AM05 run on YSb2 (P4/nmm, tetragonal), lattice fixed to that of USb2 finished: density of states N(E) averaged over approximately E_F ± 0.4 eV = 0.650 states/eV per atom
DFT (PBEsol) run on FeRh2S4 (P-1, triclinic), -1% strain applied along the [001] axis finished: density of states N(E) averaged over approximately E_F ± 0.4 eV = 0.558 states/eV per atom, maximum atom-resolved spin moment = 0.988 Bohr magnetons, energy difference ΔE with respect to the unstrained lattice = 0.629 meV atom⁻¹, uniaxial tensile stress (negative in compression) = -1.154 GPa
r2SCAN meta-GGA run on pyrochlore yttrium ruthenate, biaxially strained by -3% in the (001) plane (remark: doubtful: the average over energy may be far from the value at the Fermi level itself, and can even change the other way) finished: density of states N(E) averaged over approximately E_F ± 0.4 eV = 0.240 states/eV per atom
r2SCAN meta-GGA run on Ta3Mn8Zn (P3m1, trigonal) finished: density of states N(E) averaged over approximately E_F ± 0.4 eV = 0.893 states/eV per atom, spin polarization near the Fermi level = 27.33 %, maximum atom-resolved spin moment = 1.913 Bohr magnetons
DFT (PBEsol) run on In2TiN3 (Cmmm, orthorhombic) finished: density of states N(E) averaged over approximately E_F ± 0.4 eV = 0.357 states/eV per atom
r2SCAN meta-GGA run on Ta2NbS4 (Pm, monoclinic) finished: density of states N(E) averaged over approximately E_F ± 0.4 eV = 0.395 states/eV per atom
rev-vdW-DF2 run on Ba3Sr3SnPb2Ge3 (C2, monoclinic) finished: density of states N(E) averaged over approximately E_F ± 0.4 eV = 0.451 states/eV per atom
r2SCAN-L run on IrCoCu2Al6 (P-3m1, trigonal), P-3m1-ordered, unlike-pair fraction 33% finished: density of states N(E) averaged over approximately E_F ± 0.4 eV = 0.280 states/eV per atom
r2SCAN meta-GGA run on LaYScGaC (Pmmm), +1.6% biaxial strain in the (001) plane finished: density of states N(E) averaged over approximately E_F ± 0.4 eV = 0.445 states/eV per atom, energy difference ΔE with respect to the unstrained lattice = 5.516 meV atom⁻¹, mean in-plane stress σ_∥ (positive = tensile) = 2.338 GPa
DFT (PBEsol) run on HfZrPt12In2 (I4/mmm, tetragonal), biaxially strained by +4.5% in the (110) plane finished: density of states N(E) averaged over approximately E_F ± 0.4 eV = 0.477 states/eV per atom, energy difference ΔE with respect to the unstrained lattice = 46.83 meV atom⁻¹, mean in-plane stress σ_∥ (positive = tensile) = 9.566 GPa
HSE03 run on Al2W2O7 (C2/m, monoclinic), at 2.5 GPa (remark: doubtful: the cell's symmetry or starting geometry may have kept it from a lower structure) finished: density of states N(E) averaged over approximately E_F ± 0.4 eV = 0.153 states/eV per atom
HSE06 hybrid DFT run on Ta3FePt (Cmme, orthorhombic), lattice fixed to that of Ta3FeNi finished: density of states N(E) averaged over approximately E_F ± 0.4 eV = 0.579 states/eV per atom, spin polarization near the Fermi level = -14.08 %, maximum atom-resolved spin moment = 2.832 Bohr magnetons
DFT-LDA run on PbGe14Si (P3m1, trigonal), at 2 GPa finished: density of states N(E) averaged over approximately E_F ± 0.4 eV = 0.102 states/eV per atom
LAK run on Hf4TiNbN6 (P3m1, trigonal) finished: density of states N(E) averaged over approximately E_F ± 0.4 eV = 0.320 states/eV per atom
DFT (PBEsol) run on Sc2NiB4 (Ibam) finished: density of states N(E) averaged over approximately E_F ± 0.4 eV = 0.464 states/eV per atom
r2SCAN meta-GGA run on Sc2Hf5ZrN8 (I4/mmm, tetragonal), at 2 GPa finished: density of states N(E) averaged over approximately E_F ± 0.4 eV = 0.275 states/eV per atom
r2SCAN meta-GGA run on La8W2Te4SeS (C2/m, monoclinic) finished: density of states N(E) averaged over approximately E_F ± 0.4 eV = 0.703 states/eV per atom, isotropic shear modulus μ (Hill approximation) = 27.31 GPa, VRH-averaged elastic modulus E = 70.26 GPa, Poisson's ratio from the Hill-averaged bulk and shear moduli = 0.286, polycrystalline P-wave velocity = 3.652 km s⁻¹, transverse elastic wave velocity in the polycrystal = 1.998 km s⁻¹
DFT (PBEsol) run on CaCu4As2 (P42/mnm, tetragonal), lattice fixed to that of CaCu4P2 finished: density of states N(E) averaged over approximately E_F ± 0.4 eV = 0.223 states/eV per atom
DFT (PBEsol) run on Ba8LaYC10 (P4, tetragonal) finished: density of states N(E) averaged over approximately E_F ± 0.4 eV = 1.064 states/eV per atom
DFT (PBEsol) run on Ag6SeO6 (R-3) finished: density of states N(E) averaged over approximately E_F ± 0.4 eV = 0.226 states/eV per atom
DFT (PBEsol) run on V2PdAuNi8 (P-4m2, tetragonal) finished: density of states N(E) averaged over approximately E_F ± 0.4 eV = 1.036 states/eV per atom
PBEsol+SOC run on YRh2Si2 (I4/mmm) finished: density of states N(E) averaged over approximately E_F ± 0.4 eV = 0.433 states/eV per atom
r2SCAN+D3(BJ)-ATM+SOC run on TaPtSi (Pnma, orthorhombic), biaxially strained by +1.5% in the (001) plane, cell otherwise fixed finished: density of states N(E) averaged over approximately E_F ± 0.4 eV = 0.485 states/eV per atom, energy difference ΔE with respect to the unstrained lattice = 11.00 meV atom⁻¹, mean in-plane stress σ_∥ (positive = tensile) = 7.554 GPa
rev-vdW-DF2 run on W3ZrS7Te (P3m1, trigonal), at 2 GPa (remark: doubtful: the average over energy may be far from the value at the Fermi level itself, and can even change the other way) finished: density of states N(E) averaged over approximately E_F ± 0.4 eV = 0.164 states/eV per atom
DFT (PBEsol) run on Pt7NiGe4 (C2/m, monoclinic), lattice fixed to that of Co7NiGe4 finished: density of states N(E) averaged over approximately E_F ± 0.4 eV = 0.450 states/eV per atom
DFT (PBEsol) run on ZrCrAs (Pnma, orthorhombic) finished: density of states N(E) averaged over approximately E_F ± 0.4 eV = 0.704 states/eV per atom, isotropic shear modulus μ (Hill approximation) = 86.98 GPa, VRH-averaged elastic modulus E = 219.1 GPa, maximum atom-resolved spin moment = 1.815 Bohr magnetons, Poisson's ratio from the Hill-averaged bulk and shear moduli = 0.260, polycrystalline P-wave velocity = 5.916 km s⁻¹
TM run on WAs (Cmcm, orthorhombic) finished: density of states N(E) averaged over approximately E_F ± 0.4 eV = 0.551 states/eV per atom
r2SCAN meta-GGA run on Ta2TiSi3C6 (P3m1, trigonal), biaxially strained by +3% in the (11-20) plane, cell otherwise fixed (remark: doubtful: the average over energy may be far from the value at the Fermi level itself, and can even change the other way) finished: density of states N(E) averaged over approximately E_F ± 0.4 eV = 0.293 states/eV per atom
PBEsol+SOC run on CrAsSiO (Pmmn, orthorhombic), ++−− spin pattern finished: density of states N(E) averaged over approximately E_F ± 0.4 eV = 0.304 states/eV per atom, maximum atom-resolved spin moment = 3.331 Bohr magnetons, maximum absolute site-resolved orbital moment m_orb = 0.019 Bohr magnetons, energy relative to the ferromagnetically initialized state = -56.92 meV per Cr atom
DFT (PBEsol) run on Lu6P3As2Bi (C2/m) finished: density of states N(E) averaged over approximately E_F ± 0.4 eV = 0.157 states/eV per atom
r2SCAN meta-GGA run on NiPtSi4 (P21212, orthorhombic) finished: density of states N(E) averaged over approximately E_F ± 0.4 eV = 0.328 states/eV per atom, isotropic shear modulus μ (Hill approximation) = 71.29 GPa, VRH-averaged elastic modulus E = 185.1 GPa, Poisson's ratio from the Hill-averaged bulk and shear moduli = 0.298, polycrystalline P-wave velocity = 6.023 km s⁻¹, transverse elastic wave velocity in the polycrystal = 3.231 km s⁻¹
DFT (PBEsol) run on V3WNi3Si5 (R3m) finished: density of states N(E) averaged over approximately E_F ± 0.4 eV = 0.726 states/eV per atom, spin polarization near the Fermi level = 0.43 %, maximum atom-resolved spin moment = 0.417 Bohr magnetons